Computed values

MoNbTa₂B₄ in Amm2 was studied in r2SCAN meta-GGA, where its plasma frequency equals 4.94 eV, its rms electron group velocity at E_F equals 6.02 ×10⁵ m/s, its electrical resistivity times electron MFP equals 12.5 ×10⁻¹⁶ Ω m², its ħω_p,min equals 4.38 eV, its ħω_p (max) equals 5.40 eV and its electrical resistivity times electron mean free path (ρ·λ) for transport along the best axis equals 10.5 ×10⁻¹⁶ Ω m².
Within r2SCAN meta-GGA, In₄PdIrY₂ in Amm2 is found to have a plasma frequency of 3.87 eV, an rms electron group velocity at E_F of 4.92 ×10⁵ m/s, an electrical resistivity times electron MFP of 17.2 ×10⁻¹⁶ Ω m², a ħω_p,min of 3.44 eV, a ħω_p (max) of 4.32 eV and an electrical resistivity times electron mean free path (ρ·λ) for transport along the best axis of 14.9 ×10⁻¹⁶ Ω m².
In₂TlMg₃Gd₃ in P6̄2m was studied in r2SCAN meta-GGA, where its plasma frequency equals 1.00 eV, its rms electron group velocity at E_F equals 3.05 ×10⁵ m/s, its electrical resistivity times electron MFP equals 161 ×10⁻¹⁶ Ω m², its ħω_p,min equals 0.76 eV, its ħω_p (max) equals 1.35 eV and its electrical resistivity times electron mean free path (ρ·λ) for transport along the best axis equals 95.5 ×10⁻¹⁶ Ω m².
Within r2SCAN meta-GGA, Hf8C2N3 in C2/m is found to have a plasma frequency of 2.98 eV, an rms electron group velocity at E_F of 3.68 ×10⁵ m/s, an electrical resistivity times electron MFP of 21.7 ×10⁻¹⁶ Ω m², a ħω_p,min of 2.62 eV, a ħω_p (max) of 3.41 eV and an electrical resistivity times electron mean free path (ρ·λ) for transport along the best axis of 16.6 ×10⁻¹⁶ Ω m².
Within r2SCAN meta-GGA, Pt₃PdSb₈ in R3̄ is found to have a plasma frequency of 1.57 eV, an rms electron group velocity at E_F of 4.02 ×10⁵ m/s, an electrical resistivity times electron MFP of 84.7 ×10⁻¹⁶ Ω m², a ħω_p,min of 1.53 eV, a ħω_p (max) of 1.65 eV and an electrical resistivity times electron mean free path (ρ·λ) for transport along the best axis of 79.4 ×10⁻¹⁶ Ω m².
Within r2SCAN meta-GGA, Ag4BiSb in F-43m is found to have a plasma frequency of 5.66 eV, an rms electron group velocity at E_F of 9.08 ×10⁵ m/s and an electrical resistivity times electron MFP of 14.7 ×10⁻¹⁶ Ω m².
Within r2SCAN meta-GGA, InPt₄Dy in F4̄3m is found to have a plasma frequency of 3.73 eV, an rms electron group velocity at E_F of 4.07 ×10⁵ m/s and an electrical resistivity times electron MFP of 15.0 ×10⁻¹⁶ Ω m².
Ca2Zn15Ga2 in R-3m was studied in r2SCAN meta-GGA, where its plasma frequency equals 4.54 eV, its rms electron group velocity at E_F equals 7.50 ×10⁵ m/s, its electrical resistivity times electron MFP equals 19.3 ×10⁻¹⁶ Ω m², its ħω_p,min equals 4.52 eV, its ħω_p (max) equals 4.55 eV and its electrical resistivity times electron mean free path (ρ·λ) for transport along the best axis equals 18.9 ×10⁻¹⁶ Ω m².
Within r2SCAN meta-GGA, In₆Ag₆Ca in Immm is found to have a plasma frequency of 4.98 eV, an rms electron group velocity at E_F of 7.59 ×10⁵ m/s, an electrical resistivity times electron MFP of 16.2 ×10⁻¹⁶ Ω m², a ħω_p,min of 4.50 eV, a ħω_p (max) of 5.38 eV and an electrical resistivity times electron mean free path (ρ·λ) for transport along the best axis of 14.4 ×10⁻¹⁶ Ω m².
Within r2SCAN meta-GGA, BiAuPd₂ in Fm3̄m is found to have a plasma frequency of 6.16 eV, an rms electron group velocity at E_F of 8.92 ×10⁵ m/s and an electrical resistivity times electron MFP of 11.7 ×10⁻¹⁶ Ω m².
Within r2SCAN meta-GGA, Ag₄Mg₅Ca₂ in Fmmm is found to have a plasma frequency of 4.97 eV, an rms electron group velocity at E_F of 6.79 ×10⁵ m/s, an electrical resistivity times electron MFP of 14.7 ×10⁻¹⁶ Ω m², a ħω_p,min of 4.53 eV, a ħω_p (max) of 5.75 eV and an electrical resistivity times electron mean free path (ρ·λ) for transport along the best axis of 11.4 ×10⁻¹⁶ Ω m².
IrY₃S₂ in I4/mmm was studied in r2SCAN meta-GGA, where its plasma frequency equals 4.10 eV, its rms electron group velocity at E_F equals 4.76 ×10⁵ m/s, its electrical resistivity times electron MFP equals 15.4 ×10⁻¹⁶ Ω m², its ħω_p,min equals 2.94 eV, its ħω_p (max) equals 4.57 eV and its electrical resistivity times electron mean free path (ρ·λ) for transport along the best axis equals 12.7 ×10⁻¹⁶ Ω m².
InZnLa₃ in Cmcm was studied in r2SCAN meta-GGA, where its plasma frequency equals 2.78 eV, its rms electron group velocity at E_F equals 3.46 ×10⁵ m/s, its electrical resistivity times electron MFP equals 23.6 ×10⁻¹⁶ Ω m², its ħω_p,min equals 1.92 eV, its ħω_p (max) equals 3.28 eV and its electrical resistivity times electron mean free path (ρ·λ) for transport along the best axis equals 17.6 ×10⁻¹⁶ Ω m².
Ga₂PtBa in Cmcm was studied in r2SCAN meta-GGA, where its plasma frequency equals 3.77 eV, its rms electron group velocity at E_F equals 4.98 ×10⁵ m/s, its electrical resistivity times electron MFP equals 18.3 ×10⁻¹⁶ Ω m², its ħω_p,min equals 2.97 eV, its ħω_p (max) equals 4.30 eV and its electrical resistivity times electron mean free path (ρ·λ) for transport along the best axis equals 14.2 ×10⁻¹⁶ Ω m².
Mg13Au2 in P-1 was studied in r2SCAN meta-GGA, where its plasma frequency equals 5.48 eV, its rms electron group velocity at E_F equals 8.34 ×10⁵ m/s, its electrical resistivity times electron MFP equals 14.6 ×10⁻¹⁶ Ω m², its ħω_p,min equals 4.80 eV, its ħω_p (max) equals 6.01 eV and its electrical resistivity times electron mean free path (ρ·λ) for transport along the best axis equals 12.4 ×10⁻¹⁶ Ω m².
ThCr2Si2-type Ir₂TbSi₂ was studied in r2SCAN meta-GGA, where its plasma frequency equals 4.50 eV, its rms electron group velocity at E_F equals 5.75 ×10⁵ m/s, its electrical resistivity times electron MFP equals 16.4 ×10⁻¹⁶ Ω m², its ħω_p,min equals 3.89 eV, its ħω_p (max) equals 5.52 eV and its electrical resistivity times electron mean free path (ρ·λ) for transport along the best axis equals 11.8 ×10⁻¹⁶ Ω m².
Within r2SCAN meta-GGA, Ga₈PdMg₂ in P4/mmm is found to have a plasma frequency of 7.30 eV, an rms electron group velocity at E_F of 10.4 ×10⁵ m/s, an electrical resistivity times electron MFP of 10.1 ×10⁻¹⁶ Ω m², a ħω_p,min of 6.54 eV, a ħω_p (max) of 7.65 eV and an electrical resistivity times electron mean free path (ρ·λ) for transport along the best axis of 9.40 ×10⁻¹⁶ Ω m².
La₂P₃ in R3̄m was studied in r2SCAN meta-GGA, where its plasma frequency equals 4.12 eV, its rms electron group velocity at E_F equals 7.93 ×10⁵ m/s, its electrical resistivity times electron MFP equals 23.9 ×10⁻¹⁶ Ω m², its ħω_p,min equals 1.04 eV, its ħω_p (max) equals 4.99 eV and its electrical resistivity times electron mean free path (ρ·λ) for transport along the best axis equals 16.3 ×10⁻¹⁶ Ω m².
AlGa₆Y₂ in P3̄m1 was studied in r2SCAN meta-GGA, where its plasma frequency equals 4.67 eV, its rms electron group velocity at E_F equals 7.51 ×10⁵ m/s, its electrical resistivity times electron MFP equals 18.4 ×10⁻¹⁶ Ω m², its ħω_p,min equals 3.96 eV, its ħω_p (max) equals 4.98 eV and its electrical resistivity times electron mean free path (ρ·λ) for transport along the best axis equals 16.2 ×10⁻¹⁶ Ω m².
Ga₄Ru₂NiY in R3̄m was studied in r2SCAN meta-GGA, where its plasma frequency equals 3.96 eV, its rms electron group velocity at E_F equals 4.12 ×10⁵ m/s, its electrical resistivity times electron MFP equals 14.5 ×10⁻¹⁶ Ω m², its ħω_p,min equals 2.52 eV, its ħω_p (max) equals 4.51 eV and its electrical resistivity times electron mean free path (ρ·λ) for transport along the best axis equals 11.9 ×10⁻¹⁶ Ω m².
InCuPd₄ in C2/m was studied in r2SCAN meta-GGA, where its plasma frequency equals 5.84 eV, its rms electron group velocity at E_F equals 7.37 ×10⁵ m/s, its electrical resistivity times electron MFP equals 11.0 ×10⁻¹⁶ Ω m², its ħω_p,min equals 5.36 eV, its ħω_p (max) equals 6.08 eV and its electrical resistivity times electron mean free path (ρ·λ) for transport along the best axis equals 9.99 ×10⁻¹⁶ Ω m².
Ni₃Fe in Cmmm was studied in r2SCAN meta-GGA, where its plasma frequency equals 6.88 eV, its rms electron group velocity at E_F equals 5.00 ×10⁵ m/s, its electrical resistivity times electron MFP equals 6.62 ×10⁻¹⁶ Ω m², its ħω_p,min equals 6.57 eV, its ħω_p (max) equals 7.40 eV and its electrical resistivity times electron mean free path (ρ·λ) for transport along the best axis equals 5.00 ×10⁻¹⁶ Ω m².
Within r2SCAN meta-GGA, Ti₂Ge₃Si in Pmma is found to have a plasma frequency of 2.96 eV, an rms electron group velocity at E_F of 4.61 ×10⁵ m/s, an electrical resistivity times electron MFP of 27.1 ×10⁻¹⁶ Ω m², a ħω_p,min of 1.88 eV, a ħω_p (max) of 3.46 eV and an electrical resistivity times electron mean free path (ρ·λ) for transport along the best axis of 20.3 ×10⁻¹⁶ Ω m².
Pd₂Mg₂Sc₃ in C2/m was studied in r2SCAN meta-GGA, where its plasma frequency equals 3.05 eV, its rms electron group velocity at E_F equals 3.11 ×10⁵ m/s, its electrical resistivity times electron MFP equals 17.8 ×10⁻¹⁶ Ω m², its ħω_p,min equals 2.53 eV, its ħω_p (max) equals 3.58 eV and its electrical resistivity times electron mean free path (ρ·λ) for transport along the best axis equals 13.1 ×10⁻¹⁶ Ω m².